Simulation summary

compound, space group, theory, result
BaLa2Ag3, P4/mmm, r2SCAN meta-GGA, plasma frequency 4.08 eV; root-mean-square Fermi velocity 4.55 ×10⁵ m/s; ρ_0λ product 14.4 ×10⁻¹⁶ Ω m²; smallest principal plasma frequency 3.14 eV; Drude plasma energy (maximum over directions) 4.48 eV; resistivity scaling figure of merit ρλ for the best axis 12.2 ×10⁻¹⁶ Ω m²
Cr4CP2, P-62m, r2SCAN meta-GGA, average Bader volume per Cr atom 9.5 Å3; average Bader volume per C atom 10.6 Å3; average Bader volume per P atom 17.0 Å3
rhombohedral Br₆CsNp, R-3m, r2SCAN+U, Br quadrupolar coupling constant C_Q (absolute value) 122 MHz; maximum bromine nuclear quadrupole resonance (NQR) frequency 61.6 MHz
cubic perovskite BaNbO3, Pm-3m, r2SCAN meta-GGA, 5p-projected electron count per Ba site in the occupied bands 5.9; DOS-weighted average of E − E_F over occupied Ba 5p states -14.02 eV; 4d-projected electron count per Nb site in the occupied bands 2.9; DOS-weighted average of E − E_F over occupied Nb 4d states -5.11 eV; 2p-projected electron count per O site in the occupied bands 5.0; DOS-weighted average of E − E_F over occupied O 2p states -5.72 eV